Computed values

Compound	Symmetry	System	Method	Remark	Result	lab value
(11-20) Cu$_4$NiCo surface	P3m1	d$_{slab}$ = 7.5 Å	AM05	-	density of states within about 0.2 eV of the Fermi level 0.748 states/eV per atom; spin polarisation near the Fermi level -55.18 %; largest spin moment on one atom 1.854 μB	-
(10-10) AuPdSb$_2$ surface	P-3m1	d$_{slab}$ = 14.7 Å	LDA+SOC	-	density of states within about 0.2 eV of the Fermi level 0.466 states/eV per atom	-
(10-11) Sn$_4$AgRh$_2$ surface	R-3m	d$_{slab}$ = 10.9 Å	r2SCAN meta-GGA	-	density of states within about 0.2 eV of the Fermi level 0.611 states/eV per atom	-
HfSc$_5$N$_4$	-	thin (100)-oriented layer, roughly 13 angstroms thick, using the ordered phase's crystallographic axes, outermost scandium atoms replaced by bismuth	r2SCAN meta-GGA	-	density of states within about 0.2 eV of the Fermi level 0.207 states/eV per atom	-
(101) Ga$_4$CuAg surface	P4/mmm	d$_{slab}$ = 3.4 Å	GGA-PBEsol	doubtful	density of states within about 0.2 eV of the Fermi level 0.446 states/eV per atom	-
(110) Ir$_8$V surface	I4/mmm	d$_{slab}$ = 11.4 Å	r2SCAN+SOC	-	density of states within about 0.2 eV of the Fermi level 1.016 states/eV per atom	-
(110) NbCs$_2$Br$_2$I$_4$ surface	C2/m	d$_{slab}$ = 13.6 Å	r2SCAN meta-GGA	-	density of states within about 0.2 eV of the Fermi level 1.101 states/eV per atom	-
Ga$_3$PdRh$_2$Sc$_3$	P-62m	-	r2SCAN+SOC	doubtful	density of states within about 0.2 eV of the Fermi level 0.598 states/eV per atom	-
W$_6$Ta	I4/mmm	-	GGA-PBEsol	-	density of states within about 0.2 eV of the Fermi level 0.349 states/eV per atom	-
(100) MoWVGe$_6$ surface	Fmm2	d$_{slab}$ = 7.0 Å	WC	-	density of states within about 0.2 eV of the Fermi level 0.770 states/eV per atom; spin polarisation near the Fermi level -3.10 %; largest spin moment on one atom 1.464 μB	-
(001) Nb$_3$Ti$_2$N$_5$ surface	C2/m	d$_{slab}$ = 14.5 Å	HSE06 hybrid DFT	-	density of states within about 0.2 eV of the Fermi level 0.301 states/eV per atom	-
(11-20) AgAu$_2$Nb surface	R3m	d$_{slab}$ = 7.3 Å	r2SCAN meta-GGA	-	density of states within about 0.2 eV of the Fermi level 0.469 states/eV per atom	-
(010) Ti$_2$ScN$_2$ surface	Immm	d$_{slab}$ = 6.2 Å	DFT-LDA	-	density of states within about 0.2 eV of the Fermi level 0.643 states/eV per atom	-
(100) IrLaGe$_2$Si surface	I4mm	d$_{slab}$ = 4.4 Å	GGA-PBEsol	-	density of states within about 0.2 eV of the Fermi level 0.675 states/eV per atom	-
(11-20) InPdPtLa surface	R3m	d$_{slab}$ = 6.9 Å	HSE06 hybrid DFT	-	density of states within about 0.2 eV of the Fermi level 0.515 states/eV per atom	-
(11-20) ZnMn$_2$C surface	R-3m	d$_{slab}$ = 7.0 Å	HISS	-	density of states within about 0.2 eV of the Fermi level 0.262 states/eV per atom; spin polarisation near the Fermi level 2.25 %; largest spin moment on one atom 3.473 μB	-
TiNaCs$_2$Br$_6$	Fm-3m	-	r2SCAN meta-GGA	doubtful: the run may have ended in a false, metastable or unconverged electronic or spin state	density of states within about 0.2 eV of the Fermi level 0.758 states/eV per atom; spin polarisation near the Fermi level 100 %	-
Sc2Ir3Ga	P-3m1	(10-10) surface, 11.5 Å film	r2SCAN+SOC	-	density of states within about 0.2 eV of the Fermi level 0.461 states/eV per atom	-
ThCr2Si2-type TbIr2Si2	-	-	HSE06 hybrid DFT	-	density of states within about 0.2 eV of the Fermi level 0.241 states/eV per atom; spin polarisation near the Fermi level 10.37 %; largest spin moment on one atom 6.073 μB	ordered moment 8.1 μB (I, for Tb)
(010) Ni$_5$Ir surface	Cm	d$_{slab}$ = 7.6 Å	HSE06 hybrid DFT	-	density of states within about 0.2 eV of the Fermi level 0.258 states/eV per atom; spin polarisation near the Fermi level -12.25 %; largest spin moment on one atom 1.225 μB	-
GaBi2	I4/mmm	(100) surface, 9.3 Å film	DFT-LDA	-	density of states within about 0.2 eV of the Fermi level 0.487 states/eV per atom	-
(010) Zn$_3$Cu$_2$ surface	Fdd2	d$_{slab}$ = 9.2 Å	HSEsol	-	density of states within about 0.2 eV of the Fermi level 0.267 states/eV per atom	-
(010) Al$_5$Ni$_2$Co$_2$Ru surface	Amm2	d$_{slab}$ = 8.0 Å	vdW-DF2	-	density of states within about 0.2 eV of the Fermi level 0.642 states/eV per atom; spin polarisation near the Fermi level 0.29 %; largest spin moment on one atom 0.076 μB	-
(100) Zn$_4$Pt$_2$La surface	P4$_2$/mnm	d$_{slab}$ = 11.3 Å	TM	doubtful	density of states within about 0.2 eV of the Fermi level 0.599 states/eV per atom	-